1. the reactant complex of the gas-phase protolysis MoF5 + H2O2 → Mo(OOH)F4 + HF, doublet: ωB97X-D3(BJ) H-F distance (bond that the reaction forms) 1.88 Å, H-F Mayer bond order (bond that the reaction forms) 0.05
2. saddle point for the gas-phase SiF4 + HBr → SiBrF3 + HF protonolysis reaction, reaction path with spin multiplicity 1: ωB97X-D3(BJ) H-F distance (forming bond) 1.14 Å, H-F Mayer bond order (forming bond) 0.46
3. entrance-channel complex of the gas-phase PtF6 + CH3CH2OH → Pt(CH3CH2O)F5 + HF protolysis, triplet multiplicity: ωB97X-D3(BJ) H-F distance (bond that the reaction forms) 1.18 Å, H-F Mayer bond order (bond that the reaction forms) 0.46
4. entrance-channel complex of the gas-phase Rh(OH)2F4 + H2O → Rh(OH)3F3 + HF protolysis, on the quartet potential energy surface: ωB97X-D3(BJ) H-F distance (bond that the reaction forms) 1.64 Å, H-F Mayer bond order (bond that the reaction forms) 0.10
5. saddle point for the gas-phase Ta(OH)F4 + H2O → Ta(OH)2F3 + HF protonolysis reaction, reaction path with spin multiplicity 1: ωB97X-D3(BJ) H-F distance (forming bond) 0.95 Å, H-F Mayer bond order (forming bond) 0.87
6. the reactant complex of the gas-phase protolysis Nb(CH3O)3F2 + CH3OH → Nb(CH3O)4F + HF, singlet: ωB97X-D3(BJ) H-F distance (bond that the reaction forms) 2.12 Å, H-F Mayer bond order (bond that the reaction forms) 0.00
7. HfF4·CH3CH(CH3)OH adduct preceding gas-phase protolysis to Hf(CH3CH(CH3)O)F3 and HF, S = 0: ωB97X-D3(BJ) H-F distance (bond that the reaction forms) 2.34 Å, H-F Mayer bond order (bond that the reaction forms) 0.00